{"formula": "CaCuRuSi2", "sg": "I-4m2", "xc": "WC", "remark": "doubtful: it includes the strain energy of another functional's geometry", "ΔEf [eV atom⁻¹]": -0.52}
{"formula": "Ag2AlBTe2Se2", "sg": "C2", "xc": "PET-OMAD-S (machine-learned potential)", "ΔEf [eV atom⁻¹]": -0.15}
{"formula": "RbHS", "sg": "R3m", "case": "at 3 GPa", "xc": "r2SCAN+D3(BJ)", "lowest optical phonon frequency at Γ (imaginary shown as negative) [cm⁻¹]": 109.7, "average ε∞": 3.027, "directionally averaged long-wavelength refractive index": 1.740, "Δn (ne − no)": -0.063}
{"formula": "GaH3", "sg": "Immm", "xc": "optB88-vdW", "average DOS within approximately ±0.2 eV of the Fermi level [states/eV per atom]": 0.188, "average vF [10⁵ m/s]": 4.495}
{"formula": "NaInGeF6", "sg": "P312", "xc": "DFT (PBEsol)", "remark": "without LO-TO splitting", "highest-frequency Γ mode without LO–TO splitting [cm⁻¹]": 563}
{"formula": "SrCaAl2Si2O8F2", "sg": "C2", "case": "-0.75% biaxial strain in the (010) plane", "xc": "r2SCAN meta-GGA", "static dielectric constant ε0": 8.9}
{"formula": "Hf3Ta2NbC6", "sg": "P-3m1", "xc": "mBEEF", "average DOS within approximately ±0.4 eV of the Fermi level [states/eV per atom]": 0.269}
{"formula": "Mo4Pt", "sg": "R-3m", "xc": "r2SCAN meta-GGA", "remark": "doubtful", "unscreened plasma frequency along c [eV]": 5.357}
{"formula": "Ni2AuGa", "sg": "P4/mmm", "case": "-2.4% biaxial strain in the (001) plane", "xc": "DFT (PBEsol)", "lowest optical phonon frequency at Γ (imaginary shown as negative) [cm⁻¹]": 94.95}
{"formula": "CdSnSe2", "sg": "P4/mmm", "xc": "rVV10", "lowest optical phonon frequency at Γ (imaginary shown as negative) [cm⁻¹]": 39.97}
{"formula": "ilmenite-type CuVO3", "sg": "R-3", "xc": "r2SCAN meta-GGA", "lattice parameter a [Å]": 4.929, "lattice constant c [Å]": 14.06, "density [g/cm3]": 5.473, "mean nearest-neighbour (NN) spacing [Å]": 1.823, "mean interatomic distance between copper and its 6 nearest neighbouring atoms [Å]": 2.131}
{"formula": "ScAuS2", "sg": "R3m", "xc": "MACE-MPA-0 (machine-learned potential)", "remark": "without LO-TO splitting", "highest-frequency Γ mode without LO–TO splitting [cm⁻¹]": 357}